DFT results

formula; system; functional; remark; 0 K bond dissociation energy [eV]
gas-phase bond fission of CuFCl yielding CuF + Cl; -; r2SCAN-D4//ωB97X-D3(BJ); "not checked against measurements; an electronic state is unsure"; 3.39
gas-phase bond fission of HOCO yielding C(OH) + O; parent molecule: hydroxyformyl radical; CCSD(T)//ωB97X-D3(BJ); not checked against measurements; 6.51
reaction TiF2(NH3)(g) → TiF2(g) + NH3(g); -; CCSD(T)//ωB97X-D3(BJ); not checked against measurements; 1.25
gas-phase dissociation TaF4(OSiMe3) → TaF4 + OSiMe3; -; r2SCAN-D4//ωB97X-D3(BJ); not checked against measurements; 5.37
gas-phase bond fission of ReH4 yielding ReH3 + H; -; CCSD(T)//ωB97X-D3(BJ); "not checked against measurements; a ground state's spin is unsure"; 2.73
gas-phase dissociation As(vinyl)2 → As(vinyl) + C2H3; -; r2SCAN-D4//ωB97X-D3(BJ); not checked against measurements; 2.97
gas-phase dissociation In(OMe)3 → In(OMe)2 + OCH3; -; ωB97M-V//ωB97X-D3(BJ); not checked against measurements; 2.79
gas-phase bond fission of SbHCl2 yielding SbHCl + Cl; -; ωB97M-V//ωB97X-D3(BJ); not checked against measurements; 3.27
gas-phase bond fission of CHF2CHF2 yielding CHF2CHF + F; parent molecule: 1,1,2,2-tetrafluoroethane; ωB97M-V//ωB97X-D3(BJ); not checked against measurements; 5.09
gas-phase bond fission of WHCl yielding WCl + H; -; ωB97M-V//ωB97X-D3(BJ); not checked against measurements; 3.03
gas-phase dissociation HfF4(py) → HfF3(py) + F; py: pyridine; PBE0-D3(BJ)//ωB97X-D3(BJ); not checked against measurements; 6.34
gas-phase bond fission of IrBr(CO)3 yielding Ir(CO)3 + Br; -; B2GP-PLYP-D3(BJ)//ωB97X-D3(BJ); not checked against measurements; 3.54
gas-phase dissociation SiMe2(OMe) → SiMe(OMe) + CH3; -; ωB97M-V//ωB97X-D3(BJ); not checked against measurements; 2.07
gas-phase bond fission of SnClBr2 yielding SnBr2 + Cl; -; B2GP-PLYP-D3(BJ)//ωB97X-D3(BJ); not checked against measurements; 1.84
the gas-phase dissociation cyclohexene → C6H9 (SMILES [CH]1C=CCCC1) + H; -; B2GP-PLYP-D3(BJ)//ωB97X-D3(BJ); not checked against measurements; 3.49
gas-phase bond fission of HCO yielding CH + O; -; ωB97M-V//ωB97X-D3(BJ); not checked against measurements; 8.29
gas-phase dissociation SiH3(vinyl) → SiH2(vinyl) + H; -; B2GP-PLYP-D3(BJ)//ωB97X-D3(BJ); not checked against measurements; 3.76
gas-phase bond fission of IrO2H yielding IrO2 + H; -; r2SCAN-D4//ωB97X-D3(BJ); not checked against measurements; 3.68
the gas-phase dissociation AlMe2(dmp) → AlMe2 + dmp; dmp: 3-dimethylaminopropyl; ωB97M-V//ωB97X-D3(BJ); not checked against measurements; 4.49
gas-phase dissociation Al(SiMe3)Cl → Al(SiMe3) + Cl; -; B2GP-PLYP-D3(BJ)//ωB97X-D3(BJ); not checked against measurements; 4.03
dissociation of gaseous Ag(OH) into Ag and OH; -; ωB97M-V//ωB97X-D3(BJ); not checked against measurements; 2.45
gas-phase bond fission of IrO4 yielding IrO3 + O; -; ωB97M-V//ωB97X-D3(BJ); "not checked against measurements; unsure, as CCSD(T) disagrees; the double hybrid and the other functionals disagree"; 1.97
the gas-phase dissociation ZnPh → Zn + Ph; -; CCSD(T)//ωB97X-D3(BJ); not checked against measurements; 1.20
gas-phase dissociation AlMe(NH3) → Al(NH3) + CH3; -; CCSD(T)//ωB97X-D3(BJ); "not checked against measurements; a structure keeps a stray imaginary mode"; 2.97
gas-phase bond fission of TaHF4 yielding TaF4 + H; -; ωB97M-V//ωB97X-D3(BJ); not checked against measurements; 2.90
the gas-phase dissociation As(NMe2) → As + NMe2; -; ωB97M-V//ωB97X-D3(BJ); "not checked against measurements; a ground state's spin is unsure"; 2.20
gas-phase bond fission of BF2Br yielding BFBr + F; -; PBE0-D3(BJ)//ωB97X-D3(BJ); not checked against measurements; 6.99
gas-phase dissociation Si(vinyl)F3 → Si(vinyl)F2 + F; -; CCSD(T)//ωB97X-D3(BJ); not checked against measurements; 7.08
reaction TiF(NH3)(g) → TiF(g) + NH3(g); -; r2SCAN-D4//ωB97X-D3(BJ); "not checked against measurements; a ground state's spin is unsure"; 1.00
homolytic cleavage of the Ca–O bond in gaseous CaO; -; ωB97M-V//ωB97X-D3(BJ); not checked against measurements; 3.87
gas-phase dissociation C6F14 → n-C4F9 + C2F5; parent molecule: perfluorohexane; PBE0-D3(BJ)//ωB97X-D3(BJ); not checked against measurements; 3.35
gas-phase dissociation YCl3(SMe2) → YCl2(SMe2) + Cl; -; PBE0-D3(BJ)//ωB97X-D3(BJ); not checked against measurements; 5.67